DFT results

* BaTa2As2O11 in No. 166, [1-100]–[11-20] shear strain: +3%: r²SCAN (remark: doubtful) hole effective mass m_h* harmonically averaged over directions 1.570 m_0
* CCl2F3I in No. 64, under uniaxial strain of -2.4% in the [001] direction: r2SCAN+D3(BJ)-ATM hole effective mass m_h* harmonically averaged over directions 1.441 m_0, E_strain 0.289 meV atom⁻¹, uniaxial stress σ (positive in tension) -0.148 GPa
* Mg2PbCl6 in No. 162, +3% (0001) biaxial strain: GGA-PBEsol (remark: doubtful) hole effective mass m_h* harmonically averaged over directions 1.100 m_0
* RbMnCl3 in Pm-3m: revTPSS hole effective mass m_h* harmonically averaged over directions 1.209 m_0, maximum atom-resolved spin moment 4.346 μ_B [measured: RbMnCl3 (phase not stated): ordered moment 4.2 μB (for Mn, 4.2 K, from (102) magnetic line, neutron diffraction)]
* Si2CN4 in No. 41: WC (remark: doubtful) hole effective mass m_h* harmonically averaged over directions 1.843 m_0
* Cu2ZnSiS2Se2 in No. 42: GGA-PBEsol hole effective mass m_h* harmonically averaged over directions 0.336 m_0
* Ba3SnO4 in No. 25: r²SCAN (remark: doubtful) hole effective mass m_h* harmonically averaged over directions 0.954 m_0
* Rb2NaTa3O9 in P-3m1: GGA-PBEsol (remark: doubtful) hole effective mass m_h* harmonically averaged over directions 1.471 m_0
* WMoO6, 2D sheet: GLLB-SC hole effective mass m_h* harmonically averaged over directions 1.367 m_0
* C2H6Hg in No. 14, P = 1 GPa: rev-vdW-DF2 (remark: doubtful) hole effective mass m_h* harmonically averaged over directions 1.779 m_0
* AlBN2 in No. 25, P = 2 GPa: r2SCAN+rVV10 hole effective mass m_h* harmonically averaged over directions 1.315 m_0
* PbHg2S2Se in No. 5, at the lattice parameters of CdHg2S2Se: AK13 hole effective mass m_h* harmonically averaged over directions 0.573 m_0
* IrSbTe in P213, -1% biaxial strain in the (111) plane: TM hole effective mass m_h* harmonically averaged over directions 0.269 m_0
* LuGaB2O6 in No. 148, +3% (0001) biaxial strain: r²SCAN hole effective mass m_h* harmonically averaged over directions 2.139 m_0, mean in-plane normal stress in the tension-positive convention 11.20 GPa
* CsNa2TaSe3O in No. 8: HLE17 hole effective mass m_h* harmonically averaged over directions 1.532 m_0
* C4O2Se4 in No. 14, -0.75% (010) biaxial strain: PBEsol+D3(BJ) hole effective mass m_h* harmonically averaged over directions 3.772 m_0
* ScNbO4 in No. 115: GGA-PBEsol hole effective mass m_h* harmonically averaged over directions 1.265 m_0
* Na2LiSbS4 in No. 82: WC hole effective mass m_h* harmonically averaged over directions 1.335 m_0
* C2N2Te2Se in No. 62, P = 1 GPa: DFT-LDA hole effective mass m_h* harmonically averaged over directions 0.591 m_0
* Zr3SiO8 in No. 121: AM05 hole effective mass m_h* harmonically averaged over directions 2.073 m_0
* Ca2LaBiO6 in No. 12: r²SCAN hole effective mass m_h* harmonically averaged over directions 1.570 m_0, isotropic shear modulus μ (Hill approximation) 48.38 GPa, Hill Young's modulus E_H 128.2 GPa, ν_H 0.325, longitudinal sound speed in the polycrystalline material 5.719 km s⁻¹
* C2H4N2Se2 in No. 14, at the lattice parameters of C2H4N2S2: HSE06+D3 (remark: doubtful) hole effective mass m_h* harmonically averaged over directions 1.371 m_0
* HfAl2F8 in C2/m: GGA-PBEsol hole effective mass m_h* harmonically averaged over directions 1.875 m_0
* NaGaO2 in No. 166, at the lattice parameters of AgGaO2: GGA-PBEsol (remark: doubtful) hole effective mass m_h* harmonically averaged over directions 1.233 m_0